Relaxed structures from a DFT study of Re on Si's site at the Lomer edge dislocation in Si (Fd-3m)

They can include metastable forms and reference structures, such as a clean host or a free molecule. Learned potentials proposed many of the starting structures, and made any amorphous part.

The defect in the dipole's cell (ReSi559, charge -1), relaxed in r2SCAN:
560
Lattice="19.118 -19.3038 -1.9265 19.1181 19.3038 1.9234 0 0 15.3992" pbc="T T T"
Si 19.17 -17.248 -0.003
Si 21.191 -15.869 -0.003
Si 17.356 -15.846 -0.004
Si 15.866 -11.684 -0.006
Si 19.603 -11.746 -0.005
Si 23.453 -11.741 -0.004
Si 12.075 -11.593 -0.027
Si 21.533 -10.354 -0.005
Si 25.439 -10.381 -0.004
Si 10.201 -10.251 0.015
Si 14.006 -10.32 -0.016
Si 17.76 -10.322 -0.005
Si 8.27 -6.458 0.001
Si 12.116 -6.459 -0.002
Si 15.823 -6.308 -0.003
Si 19.536 -6.189 -0.002
Si 23.398 -6.174 -0.002
Si 27.351 -6.055 0
Si 31.275 -6.056 -0.001
Si 10.193 -5.227 0
Si 6.487 -5.009 0
Si 13.901 -5.012 -0.003
Si 17.582 -4.815 -0.004
Si 21.405 -4.802 -0.005
Si 25.295 -4.753 -0.001
Si 33.328 -4.747 -0.001
Si 29.318 -4.599 0.001
Si 9.006 -1.231 -0.002
Si 11.392 -1.232 -0.002
Si 5.397 -0.756 -0.002
Si 15.005 -0.753 -0.005
Si 1.515 -0.7 -0.003
Si 18.901 -0.688 -0.011
Si 35.869 -0.662 -0.007
Si 22.807 -0.606 -0.034
Si 31.923 -0.546 -0.009
Si 26.696 -0.677 0.076
Si 18.828 -18.591 1.923
Si 17.554 -14.488 1.921
Si 21.374 -14.498 1.922
Si 19.508 -13.111 1.921
Si 23.38 -13.142 1.921
Si 15.802 -12.994 1.922
Si 10.2 -8.98 1.938
Si 14.028 -9.024 1.913
Si 17.771 -8.984 1.922
Si 21.54 -8.963 1.921
Si 25.442 -8.948 1.922
Si 29.311 -8.944 1.923
Si 8.258 -7.73 1.928
Si 12.131 -7.724 1.93
Si 15.876 -7.632 1.917
Si 19.62 -7.563 1.921
Si 23.462 -7.581 1.921
Si 27.374 -7.503 1.923
Si 10.197 -3.98 1.923
Si 6.581 -3.705 1.923
Si 13.816 -3.705 1.919
Si 17.407 -3.452 1.919
Si 21.25 -3.412 1.909
Si 25.178 -3.369 1.936
Si 33.448 -3.344 1.921
Si 29.33 -3.163 1.947
Si 8.507 -2.465 1.922
Si 11.888 -2.467 1.923
Si 4.977 -2.088 1.924
Si 15.419 -2.088 1.919
Si 19.222 -2.043 1.914
Si 23.103 -1.993 1.899
Si 35.549 -2.017 1.92
Si 31.549 -1.901 1.924
Si 7.931 1.898 1.923
Si 12.461 1.896 1.922
Si 3.919 2.024 1.923
Si 16.474 2.023 1.92
Si 20.335 2.055 1.913
Si 24.11 2.064 1.881
Si 34.485 2.097 1.919
Si 27.599 2.447 1.924
Si 30.962 2.476 1.912
Si 10.195 3.106 1.923
Si 6.03 3.341 1.923
Si 14.36 3.339 1.922
Si 18.316 3.437 1.917
Si 22.144 3.46 1.9
Si 25.688 3.704 1.936
Si 32.886 3.719 1.916
Si 29.266 3.985 1.912
Si 8.251 7.473 1.923
Si 12.134 7.472 1.923
Si 16.046 7.564 1.923
Si 19.885 7.565 1.922
Si 23.606 7.645 1.932
Si 10.193 8.911 1.923
Si 14.063 8.923 1.924
Si 17.96 8.956 1.925
Si 21.717 9.002 1.929
Si 25.441 9.041 1.934
Si 23.676 13.01 1.924
Si 16.105 13.134 1.925
Si 19.969 13.116 1.925
Si 18.102 14.501 1.924
Si 21.919 14.498 1.924
Si 27.111 -1.98 1.973
Si 27.384 7.817 1.968
Si 19.178 -17.247 3.848
Si 21.197 -15.867 3.848
Si 17.366 -15.843 3.848
Si 15.875 -11.681 3.849
Si 19.609 -11.745 3.847
Si 23.455 -11.741 3.847
Si 12.107 -11.561 3.849
Si 21.535 -10.354 3.846
Si 25.44 -10.383 3.847
Si 10.187 -10.279 3.849
Si 14.03 -10.295 3.849
Si 17.767 -10.318 3.849
Si 8.271 -6.452 3.849
Si 12.127 -6.444 3.848
Si 15.82 -6.316 3.846
Si 19.537 -6.187 3.842
Si 10.196 -5.224 3.848
Si 6.487 -5.004 3.848
Si 13.909 -5.001 3.847
Si 17.578 -4.819 3.844
Si 21.406 -4.795 3.838
Si 33.328 -4.746 3.847
Si 9.005 -1.233 3.848
Si 11.389 -1.235 3.849
Si 5.401 -0.757 3.849
Si 14.993 -0.759 3.847
Si 1.523 -0.703 3.849
Si 18.869 -0.707 3.845
Si 22.745 -0.667 3.842
Si 35.883 -0.665 3.846
Si 31.94 -0.547 3.847
Si 7.539 0.549 3.849
Si 12.854 0.548 3.848
Si 3.589 0.672 3.849
Si 16.803 0.671 3.846
Si 20.679 0.714 3.841
Si 24.55 0.769 3.841
Si 34.072 0.765 3.847
Si 30.484 1.245 3.846
Si 10.194 4.566 3.848
Si 6.158 4.737 3.848
Si 14.23 4.735 3.848
Si 18.128 4.804 3.845
Si 21.941 4.806 3.836
Si 25.605 5.026 3.846
Si 32.992 5.021 3.843
Si 29.289 5.228 3.843
Si 8.226 6.026 3.848
Si 12.162 6.024 3.848
Si 16.124 6.16 3.847
Si 19.991 6.194 3.846
Si 23.678 6.316 3.847
Si 31.205 6.466 3.844
Si 14.06 10.356 3.849
Si 16.035 11.73 3.85
Si 18.276 15.876 3.847
Si 22.106 15.858 3.846
Si 20.292 17.26 3.846
Si 23.39 -6.183 3.85
Si 27.35 -6.061 3.851
Si 31.281 -6.066 3.855
Si 25.286 -4.768 3.853
Si 29.326 -4.616 3.86
Si 26.671 -0.576 3.851
Si 28.105 1.229 3.851
Si 27.383 6.484 3.851
Si 17.955 10.347 3.85
Si 21.719 10.335 3.853
Si 25.447 10.319 3.857
Si 23.604 11.703 3.853
Si 12.133 11.801 3.85
Si 19.872 11.75 3.851
Si 18.828 -18.591 5.774
Si 17.554 -14.488 5.775
Si 21.374 -14.498 5.774
Si 19.508 -13.111 5.774
Si 23.38 -13.142 5.773
Si 15.801 -12.994 5.776
Si 10.2 -8.979 5.76
Si 14.03 -9.022 5.784
Si 17.775 -8.978 5.775
Si 21.536 -8.966 5.773
Si 25.44 -8.95 5.773
Si 29.313 -8.948 5.773
Si 8.258 -7.729 5.771
Si 12.132 -7.722 5.767
Si 15.878 -7.628 5.779
Si 19.625 -7.554 5.773
Si 23.457 -7.587 5.773
Si 27.374 -7.509 5.773
Si 10.195 -3.98 5.774
Si 6.581 -3.705 5.775
Si 13.812 -3.708 5.776
Si 17.397 -3.459 5.771
Si 21.228 -3.434 5.772
Si 25.165 -3.362 5.772
Si 33.451 -3.346 5.772
Si 29.312 -3.139 5.772
Si 8.506 -2.465 5.774
Si 11.886 -2.469 5.774
Si 4.978 -2.088 5.775
Si 15.414 -2.09 5.774
Si 19.209 -2.053 5.772
Si 23.072 -2.02 5.772
Si 35.553 -2.019 5.772
Si 27.061 -1.918 5.772
Si 31.553 -1.903 5.772
Si 7.933 1.898 5.774
Si 12.459 1.896 5.774
Si 3.923 2.024 5.774
Si 16.468 2.022 5.773
Si 20.326 2.051 5.773
Si 24.118 2.092 5.773
Si 34.498 2.099 5.772
Si 27.604 2.464 5.772
Si 30.984 2.476 5.773
Si 10.195 3.106 5.774
Si 6.033 3.341 5.774
Si 14.357 3.339 5.774
Si 18.309 3.437 5.773
Si 22.133 3.46 5.773
Si 25.697 3.731 5.772
Si 32.902 3.724 5.772
Si 29.288 3.984 5.772
Si 8.252 7.472 5.774
Si 12.135 7.47 5.774
Si 16.047 7.56 5.773
Si 19.887 7.559 5.774
Si 23.611 7.628 5.773
Si 27.374 7.758 5.773
Si 10.194 8.909 5.773
Si 14.065 8.919 5.773
Si 17.961 8.953 5.774
Si 21.723 8.992 5.773
Si 25.45 9.021 5.773
Si 23.672 13.019 5.772
Si 16.104 13.136 5.773
Si 19.967 13.121 5.773
Si 18.1 14.505 5.772
Si 21.916 14.505 5.772
Si 19.17 -17.248 7.7
Si 21.191 -15.869 7.699
Si 17.356 -15.846 7.699
Si 15.866 -11.682 7.702
Si 19.602 -11.746 7.701
Si 23.452 -11.742 7.698
Si 12.076 -11.593 7.724
Si 21.531 -10.356 7.7
Si 25.438 -10.383 7.698
Si 14.006 -10.318 7.712
Si 17.76 -10.319 7.699
Si 10.201 -10.25 7.683
Si 8.27 -6.457 7.698
Si 12.116 -6.458 7.699
Si 15.824 -6.306 7.701
Si 19.537 -6.185 7.703
Si 23.391 -6.182 7.694
Si 27.351 -6.06 7.693
Si 31.281 -6.066 7.689
Si 10.193 -5.226 7.699
Si 6.487 -5.008 7.699
Si 13.901 -5.011 7.701
Si 17.582 -4.812 7.702
Si 21.407 -4.795 7.706
Si 25.287 -4.767 7.691
Si 33.329 -4.746 7.697
Si 29.326 -4.615 7.684
Si 9.005 -1.233 7.699
Si 11.389 -1.235 7.7
Si 5.401 -0.757 7.7
Si 14.993 -0.758 7.7
Si 1.523 -0.702 7.7
Si 18.868 -0.708 7.7
Si 22.745 -0.667 7.703
Si 35.883 -0.665 7.697
Si 26.67 -0.576 7.694
Si 31.94 -0.547 7.697
Si 7.539 0.549 7.699
Si 12.854 0.548 7.7
Si 3.589 0.672 7.7
Si 16.804 0.672 7.701
Si 20.679 0.713 7.704
Si 24.55 0.769 7.705
Si 34.072 0.765 7.696
Si 28.105 1.229 7.693
Si 30.484 1.245 7.7
Si 10.194 4.566 7.699
Si 6.158 4.737 7.699
Si 14.229 4.735 7.7
Si 18.127 4.804 7.701
Si 21.941 4.806 7.71
Si 25.605 5.026 7.699
Si 32.991 5.021 7.702
Si 29.288 5.227 7.702
Si 8.226 6.025 7.699
Si 12.162 6.024 7.699
Si 16.123 6.161 7.7
Si 19.991 6.193 7.701
Si 23.678 6.316 7.699
Si 27.383 6.484 7.695
Si 31.205 6.466 7.7
Si 14.065 10.349 7.699
Si 17.955 10.348 7.697
Si 21.719 10.336 7.693
Si 25.447 10.32 7.688
Si 16.035 11.731 7.698
Si 23.604 11.704 7.692
Si 12.141 11.789 7.699
Si 19.872 11.752 7.696
Si 18.279 15.874 7.699
Si 22.107 15.857 7.699
Si 20.294 17.259 7.699
Si 18.815 -18.593 9.623
Si 17.532 -14.49 9.626
Si 21.363 -14.499 9.624
Si 19.494 -13.115 9.625
Si 23.373 -13.143 9.624
Si 15.78 -12.997 9.628
Si 10.188 -8.994 9.624
Si 14.031 -9.015 9.625
Si 17.772 -8.981 9.624
Si 21.54 -8.962 9.623
Si 25.442 -8.947 9.622
Si 29.311 -8.944 9.621
Si 8.256 -7.731 9.623
Si 12.121 -7.733 9.625
Si 15.879 -7.626 9.624
Si 19.621 -7.561 9.624
Si 23.462 -7.58 9.623
Si 27.374 -7.502 9.621
Si 10.195 -3.981 9.624
Si 6.581 -3.707 9.624
Si 13.814 -3.707 9.625
Si 17.408 -3.45 9.628
Si 21.25 -3.411 9.636
Si 25.178 -3.369 9.608
Si 33.449 -3.344 9.623
Si 29.33 -3.163 9.598
Si 8.507 -2.466 9.624
Si 11.887 -2.469 9.625
Si 4.978 -2.09 9.625
Si 15.418 -2.09 9.626
Si 19.222 -2.042 9.633
Si 23.103 -1.993 9.646
Si 27.111 -1.98 9.572
Si 35.55 -2.018 9.623
Si 31.549 -1.901 9.621
Si 7.931 1.898 9.625
Si 12.461 1.896 9.625
Si 3.919 2.024 9.625
Si 16.474 2.024 9.627
Si 20.335 2.054 9.633
Si 34.485 2.097 9.624
Si 27.598 2.447 9.621
Si 30.962 2.475 9.634
Si 10.195 3.106 9.625
Si 6.03 3.341 9.624
Si 14.36 3.339 9.626
Si 18.316 3.438 9.63
Si 22.143 3.46 9.646
Si 25.688 3.704 9.609
Si 32.886 3.718 9.629
Si 29.266 3.984 9.633
Si 8.251 7.472 9.624
Si 12.135 7.47 9.625
Si 16.047 7.562 9.625
Si 19.885 7.565 9.624
Si 23.606 7.645 9.613
Si 27.385 7.817 9.577
Si 10.194 8.909 9.625
Si 14.065 8.919 9.625
Si 17.96 8.956 9.622
Si 21.717 9.002 9.616
Si 25.442 9.041 9.612
Si 23.675 13.011 9.622
Si 16.105 13.135 9.624
Si 19.969 13.117 9.623
Si 18.102 14.502 9.624
Si 21.919 14.5 9.623
Si 24.11 2.063 9.666
Si 25.615 5.13 11.442
Si 19.116 -17.242 11.547
Si 21.16 -15.869 11.547
Si 17.282 -15.845 11.547
Si 15.869 -11.68 11.548
Si 19.604 -11.744 11.548
Si 23.453 -11.74 11.547
Si 12.089 -11.574 11.548
Si 21.534 -10.353 11.547
Si 25.439 -10.381 11.547
Si 10.178 -10.278 11.549
Si 14.017 -10.306 11.548
Si 17.763 -10.319 11.548
Si 8.27 -6.458 11.549
Si 12.116 -6.457 11.548
Si 15.823 -6.308 11.548
Si 19.536 -6.189 11.547
Si 23.398 -6.174 11.546
Si 27.351 -6.055 11.545
Si 31.275 -6.056 11.545
Si 10.192 -5.227 11.549
Si 6.486 -5.009 11.549
Si 13.901 -5.011 11.549
Si 17.581 -4.815 11.549
Si 21.405 -4.801 11.55
Si 25.295 -4.753 11.545
Si 33.329 -4.748 11.546
Si 29.318 -4.599 11.543
Si 9.006 -1.232 11.549
Si 11.391 -1.233 11.55
Si 26.694 -0.677 11.469
Si 35.87 -0.663 11.55
Si 7.537 0.548 11.549
Si 12.861 0.547 11.55
Si 3.583 0.67 11.55
Si 34.049 0.758 11.545
Si 28.096 1.152 11.503
Si 10.194 4.567 11.549
Si 6.153 4.738 11.549
Si 8.224 6.025 11.55
Si 16.128 6.161 11.55
Si 19.998 6.2 11.548
Si 23.646 6.341 11.54
Si 27.396 6.563 11.493
Si 17.955 10.347 11.548
Si 21.72 10.332 11.546
Si 25.449 10.313 11.545
Si 14.061 10.356 11.548
Si 16.035 11.73 11.548
Si 19.873 11.749 11.547
Si 23.606 11.698 11.546
Si 12.133 11.801 11.547
Si 18.277 15.874 11.55
Si 22.107 15.855 11.549
Si 20.293 17.258 11.549
Si 5.397 -0.757 11.55
Si 15.004 -0.754 11.551
Si 1.515 -0.702 11.551
Si 18.901 -0.687 11.558
Si 22.806 -0.606 11.579
Si 31.923 -0.546 11.553
Si 16.821 0.673 11.552
Si 20.722 0.732 11.568
Si 24.698 0.771 11.618
Si 30.448 1.236 11.553
Si 14.233 4.737 11.55
Si 18.136 4.811 11.554
Si 21.938 4.803 11.583
Si 32.962 5.02 11.555
Si 29.197 5.171 11.598
Si 12.163 6.024 11.55
Si 31.14 6.414 11.577
Si 18.814 -18.592 13.472
Si 17.532 -14.491 13.469
Si 21.363 -14.499 13.47
Si 19.495 -13.115 13.47
Si 23.374 -13.143 13.47
Si 15.779 -12.998 13.468
Si 10.188 -8.994 13.473
Si 14.032 -9.015 13.471
Si 17.773 -8.981 13.472
Si 21.542 -8.96 13.471
Si 25.443 -8.945 13.472
Si 29.311 -8.942 13.472
Si 8.256 -7.731 13.475
Si 12.121 -7.733 13.472
Si 15.879 -7.626 13.472
Si 19.623 -7.56 13.472
Si 23.464 -7.577 13.472
Si 27.375 -7.5 13.472
Si 10.195 -3.982 13.474
Si 6.581 -3.707 13.474
Si 13.813 -3.708 13.473
Si 17.406 -3.453 13.472
Si 21.246 -3.423 13.472
Si 25.184 -3.356 13.472
Si 33.449 -3.349 13.472
Si 29.312 -3.142 13.472
Si 8.507 -2.466 13.474
Si 11.886 -2.47 13.474
Si 4.977 -2.091 13.474
Si 15.418 -2.092 13.473
Si 19.223 -2.05 13.472
Si 23.093 -2.011 13.472
Si 35.549 -2.024 13.471
Si 27.093 -1.929 13.472
Si 31.548 -1.911 13.472
Si 7.925 1.899 13.473
Si 12.473 1.899 13.473
Si 3.897 2.026 13.474
Si 16.514 2.035 13.473
Si 27.058 1.957 13.472
Si 20.467 2.119 13.473
Si 34.367 2.111 13.471
Re 24.594 2.207 13.474
Si 30.709 2.545 13.472
Si 10.197 3.108 13.473
Si 6.019 3.341 13.473
Si 14.38 3.34 13.474
Si 18.375 3.442 13.473
Si 22.39 3.436 13.472
Si 32.724 3.723 13.471
Si 28.754 3.841 13.472
Si 25.933 4.083 13.472
Si 8.251 7.474 13.473
Si 12.133 7.473 13.474
Si 16.045 7.564 13.474
Si 19.882 7.566 13.473
Si 23.609 7.643 13.472
Si 27.363 7.767 13.472
Si 10.193 8.912 13.473
Si 14.063 8.923 13.474
Si 17.959 8.957 13.473
Si 21.718 8.999 13.473
Si 25.446 9.034 13.472
Si 23.675 13.009 13.473
Si 16.105 13.133 13.473
Si 19.969 13.116 13.473
Si 18.102 14.5 13.473
Si 21.919 14.498 13.473
Si 24.7 0.77 15.329
Si 29.198 5.171 15.345
Si 7.537 0.549 15.398
Si 12.861 0.548 15.397
Si 3.583 0.671 15.398
Si 16.822 0.674 15.393
Si 20.722 0.732 15.377
Si 34.048 0.758 15.397
Si 28.096 1.152 15.441
Si 30.448 1.236 15.392
Si 10.194 4.567 15.398
Si 6.153 4.738 15.397
Si 14.233 4.737 15.397
Si 18.135 4.811 15.392
Si 21.938 4.802 15.362
Si 32.962 5.019 15.388
Si 8.224 6.026 15.398
Si 12.163 6.025 15.397
Si 16.127 6.162 15.398
Si 19.999 6.199 15.398
Si 23.646 6.341 15.405
Si 31.14 6.413 15.366
Si 17.955 10.347 15.399
Si 21.72 10.332 15.399
Si 25.45 10.313 15.4
Si 14.06 10.357 15.398
Si 16.035 11.73 15.399
Si 19.873 11.749 15.399
Si 23.606 11.698 15.398
Si 12.133 11.803 15.398
Si 18.277 15.871 15.398
Si 22.107 15.853 15.398
Si 20.293 17.255 15.398
Si 25.614 5.13 15.502
Si 27.396 6.562 15.452
